Computed values

When the reaction 2 MoOCl4(g) + 3 H2(g) → Mo(s) + MoO2Cl2(g) + 6 HCl(g) is calculated with RPBE//rev-vdW-DF2 (remark: this method missed its lab check, putting depositions too far uphill), the electronic contribution to the reaction energy is 0.62 eV, the Gibbs free energy of reaction at 200 °C and 1 bar partial pressure of each gas is -0.89 eV, the Gibbs free energy of reaction at 300 °C and 1 bar partial pressure of each gas is -1.20 eV and the Gibbs free energy of reaction at 400 °C and 1 bar partial pressure of each gas is -1.51 eV. When the reaction Ir(C2H4)2(acac)(g) + 14 HCOOH(g) → Ir(s) + 23 CO(g) + 29/2 H2(g) + 7 H2O(g) (acac: acetylacetonate) is calculated with RPBE//rev-vdW-DF2 (remark: this method missed its lab check, putting depositions too far uphill), the electronic contribution to the reaction energy is 20.95 eV, the Gibbs free energy of reaction at 200 °C and 1 bar partial pressure of each gas is -3.09 eV, the Gibbs free energy of reaction at 300 °C and 1 bar partial pressure of each gas is -7.21 eV and the Gibbs free energy of reaction at 400 °C and 1 bar partial pressure of each gas is -11.35 eV. When the reaction Pt(MeCp)(CH3)3(g) + 9 NH3(g) → Pt(s) + 9 HCN(g) + 17 H2(g) is calculated with RPBE//rev-vdW-DF2 (remark: this method missed its lab check, putting depositions too far uphill), the electronic contribution to the reaction energy is 18.07 eV, the Gibbs free energy of reaction at 200 °C and 1 bar partial pressure of each gas is 4.44 eV, the Gibbs free energy of reaction at 300 °C and 1 bar partial pressure of each gas is 2.39 eV and the Gibbs free energy of reaction at 400 °C and 1 bar partial pressure of each gas is 0.29 eV. When the reaction Cu(P(CH3)3)Cp(g) + 1/3 (CH3)2NNH2(g) → Cu(s) + CpH(g) + P(CH3)3(g) + 1/3 CH3NCH2(g) + 1/6 N2(g) is calculated with RPBE//rev-vdW-DF2 (remark: this method missed its lab check, putting depositions too far uphill), the electronic contribution to the reaction energy is -0.30 eV, the Gibbs free energy of reaction at 200 °C and 1 bar partial pressure of each gas is -1.18 eV, the Gibbs free energy of reaction at 300 °C and 1 bar partial pressure of each gas is -1.34 eV and the Gibbs free energy of reaction at 400 °C and 1 bar partial pressure of each gas is -1.49 eV. We ran optB88-vdW//rev-vdW-DF2 on the overall reaction TiI4(g) + 6 SiH2Cl2(g) = TiSi2(s) + 4 SiHCl3(g) + 2 H2(g) + 4 HI(g) (remark: this method missed its lab check, putting depositions too far uphill) and found that its electronic contribution to the reaction energy is 2.94 eV, its Gibbs free energy of reaction at 200 °C and 1 bar partial pressure of each gas is 1.30 eV, its Gibbs free energy of reaction at 300 °C and 1 bar partial pressure of each gas is 1.02 eV and its Gibbs free energy of reaction at 400 °C and 1 bar partial pressure of each gas is 0.72 eV. We ran RPBE//rev-vdW-DF2 on the reaction TiI4(g) + 2 SiHCl3(g) + 2 H2(g) → TiSi(s) + SiCl4(g) + 2 HCl(g) + 4 HI(g) (remark: this method missed its lab check, putting depositions too far uphill) and found that its electronic contribution to the reaction energy is 4.41 eV, its Gibbs free energy of reaction at 200 °C and 1 bar partial pressure of each gas is 3.08 eV, its Gibbs free energy of reaction at 300 °C and 1 bar partial pressure of each gas is 2.83 eV and its Gibbs free energy of reaction at 400 °C and 1 bar partial pressure of each gas is 2.59 eV. We ran r²SCAN+rVV10//rev-vdW-DF2 on the reaction Rh(C2H4)2Cp(g) + 5 HCOOH(g) → Rh(s) + 2 C2H4(g) + 10 CO(g) + 15/2 H2(g) (remark: this method missed its lab check, putting depositions too far uphill) and found that its electronic contribution to the reaction energy is 13.15 eV, its Gibbs free energy of reaction at 200 °C and 1 bar partial pressure of each gas is 2.00 eV, its Gibbs free energy of reaction at 300 °C and 1 bar partial pressure of each gas is 0.10 eV and its Gibbs free energy of reaction at 400 °C and 1 bar partial pressure of each gas is -1.80 eV. When the reaction 3 HfN(s) + NH3(g) → Hf3N4(s) + 3/2 H2(g) is calculated with optB88-vdW//rev-vdW-DF2 (remark: not checked against measurements), the electronic contribution to the reaction energy is -0.27 eV, the Gibbs free energy of reaction at 200 °C and 1 bar partial pressure of each gas is -0.65 eV, the Gibbs free energy of reaction at 300 °C and 1 bar partial pressure of each gas is -0.67 eV and the Gibbs free energy of reaction at 400 °C and 1 bar partial pressure of each gas is -0.69 eV. We ran RPBE//rev-vdW-DF2 on the reaction 2 Ru(Me-amd)2(CO)2(g) + 3 SiH3CH3(g) → Ru2Si3(s) + 4 CH3NCCH2(g) + 3/2 C2H2(g) + 4 HCN(g) + 4 CO(g) + 27/2 H2(g) (Me-amd: N,N'-dimethylacetamidinate) (remark: this method missed its lab check, putting depositions too far uphill) and found that its electronic contribution to the reaction energy is 17.52 eV, its Gibbs free energy of reaction at 200 °C and 1 bar partial pressure of each gas is 0.26 eV, its Gibbs free energy of reaction at 300 °C and 1 bar partial pressure of each gas is -2.72 eV and its Gibbs free energy of reaction at 400 °C and 1 bar partial pressure of each gas is -5.72 eV. We ran RPBE//rev-vdW-DF2 on the reaction 5 MoH2Cp2(g) + 9 SiH2Cl2(g) → Mo5Si3(s) + 10 CpH(g) + 6 SiHCl3(g) + 6 H2(g) (remark: this method missed its lab check, putting depositions too far uphill) and found that its electronic contribution to the reaction energy is -3.70 eV, its Gibbs free energy of reaction at 200 °C and 1 bar partial pressure of each gas is -8.91 eV, its Gibbs free energy of reaction at 300 °C and 1 bar partial pressure of each gas is -10.02 eV and its Gibbs free energy of reaction at 400 °C and 1 bar partial pressure of each gas is -11.11 eV. We ran optB88-vdW//rev-vdW-DF2 on the reaction Ni(CH2CHCH2)Cp(g) + 3 SiH4(g) → NiSi2(s) + CpH(g) + SiH3CH2CHCH2(g) + 4 H2(g) (remark: this method missed its lab check, putting depositions too far uphill) and found that its electronic contribution to the reaction energy is -1.94 eV, its Gibbs free energy of reaction at 200 °C and 1 bar partial pressure of each gas is -3.04 eV, its Gibbs free energy of reaction at 300 °C and 1 bar partial pressure of each gas is -3.27 eV and its Gibbs free energy of reaction at 400 °C and 1 bar partial pressure of each gas is -3.50 eV. We ran optB88-vdW//rev-vdW-DF2 on the reaction 3/2 Mo2N(s) + MoOCl4(g) → 2 MoCl2(s) + 1/2 MoO2(s) + 3/2 MoN(s) (remark: this method missed its lab check, putting depositions too far uphill) and found that its electronic contribution to the reaction energy is -3.27 eV, its Gibbs free energy of reaction at 200 °C and 1 bar partial pressure of each gas is -1.99 eV, its Gibbs free energy of reaction at 300 °C and 1 bar partial pressure of each gas is -1.74 eV and its Gibbs free energy of reaction at 400 °C and 1 bar partial pressure of each gas is -1.49 eV.